We ran DFT (r2SCAN) on Ca₂GeN (Cmcm) and found that its hyperbolic bandwidth is 2.15 eV and its average interband contribution to Im(ε) in the 800–2500 nm range is 7.2.
We ran DFT (r2SCAN) on CuIn₈ (I4/mmm) and found that its hyperbolic bandwidth is 0.00 eV and its average interband contribution to Im(ε) in the 800–2500 nm range is 76.
We ran DFT (r2SCAN) on YSc₃Rh (Pmmn) and found that its hyperbolic bandwidth is 0.00 eV and its average interband contribution to Im(ε) in the 800–2500 nm range is 29.
When Pd2CuZn3Ga3 (P-62m) is calculated with DFT (r2SCAN), the hyperbolic bandwidth is 0.00 eV and the average interband contribution to Im(ε) in the 800–2500 nm range is 50.
When Nb₃B₃C (Cmcm) is calculated with DFT (r2SCAN), the hyperbolic bandwidth is 0.00 eV and the average interband contribution to Im(ε) in the 800–2500 nm range is 40.
When ordered Hf₀.₈Zr₀.₂Rh (P4/mmm) is calculated with DFT (r2SCAN), the hyperbolic bandwidth is 0.00 eV and the average interband contribution to Im(ε) in the 800–2500 nm range is 31.
We ran DFT (r2SCAN) on Pd8Al2Si (C2/m) and found that its hyperbolic bandwidth is 0.00 eV and its average interband contribution to Im(ε) in the 800–2500 nm range is 38.
When Sr₂CuZnGa₂ (Ibam) is calculated with DFT (r2SCAN), the hyperbolic bandwidth is 0.00 eV and the average interband contribution to Im(ε) in the 800–2500 nm range is 19.
We ran DFT (r2SCAN) on TiRh₆Ga (P4/mmm) and found that its hyperbolic bandwidth is 0.00 eV and its average interband contribution to Im(ε) in the 800–2500 nm range is 62.
When Sr₂Pt₃CuSb₄ (P4̄m2) is calculated with DFT (r2SCAN), the hyperbolic bandwidth is 0.00 eV and the average interband contribution to Im(ε) in the 800–2500 nm range is 28.
We ran DFT (r2SCAN) on Ca₃Pt₂Ga₉ (Immm) and found that its hyperbolic bandwidth is 0.00 eV and its average interband contribution to Im(ε) in the 800–2500 nm range is 42.
We ran DFT (r2SCAN) on Ni₃Si (Pmmn) and found that its hyperbolic bandwidth is 0.00 eV and its average interband contribution to Im(ε) in the 800–2500 nm range is 40.
When YZnIn₆ (P4/mmm) is calculated with DFT (r2SCAN), the hyperbolic bandwidth is 0.00 eV and the average interband contribution to Im(ε) in the 800–2500 nm range is 75.
We ran DFT (r2SCAN) on Y2ScAl (P4/mmm) and found that its hyperbolic bandwidth is 0.00 eV and its average interband contribution to Im(ε) in the 800–2500 nm range is 36.
When Ba3Mg2Zn4 (C2/m) is calculated with DFT (r2SCAN), the hyperbolic bandwidth is 0.00 eV and the average interband contribution to Im(ε) in the 800–2500 nm range is 38.
When ErGa₆ (P4/nbm) is calculated with DFT (r2SCAN), the hyperbolic bandwidth is 0.00 eV and the average interband contribution to Im(ε) in the 800–2500 nm range is 43.
We ran DFT (r2SCAN) on YMg₃Pt (P2₁/m) and found that its hyperbolic bandwidth is 0.00 eV and its average interband contribution to Im(ε) in the 800–2500 nm range is 45.
When Y₂Ru₅InB₂ (P4/mbm) is calculated with DFT (r2SCAN), the hyperbolic bandwidth is 0.00 eV and the average interband contribution to Im(ε) in the 800–2500 nm range is 38.
When Nb₄ZnC₂S (P6̄m2) is calculated with DFT (r2SCAN), the hyperbolic bandwidth is 0.00 eV and the average interband contribution to Im(ε) in the 800–2500 nm range is 39.
We ran DFT (r2SCAN) on Ru₆Ga₅Ge (Cmmm) and found that its hyperbolic bandwidth is 0.00 eV and its average interband contribution to Im(ε) in the 800–2500 nm range is 7.6.
When Ba₂AgZn₆Ga (C2/m) is calculated with DFT (r2SCAN), the hyperbolic bandwidth is 0.00 eV and the average interband contribution to Im(ε) in the 800–2500 nm range is 44.
When La₂Cu₃Ga (Pmm2) is calculated with DFT (r2SCAN), the hyperbolic bandwidth is 0.00 eV and the average interband contribution to Im(ε) in the 800–2500 nm range is 49.
We ran DFT (r2SCAN) on Hf₂Ni₃Al (P6₃/mmc) and found that its hyperbolic bandwidth is 0.00 eV and its average interband contribution to Im(ε) in the 800–2500 nm range is 51.
We ran DFT (r2SCAN) on YNi₄Zn₈ (I4/mmm) and found that its hyperbolic bandwidth is 0.00 eV and its average interband contribution to Im(ε) in the 800–2500 nm range is 30.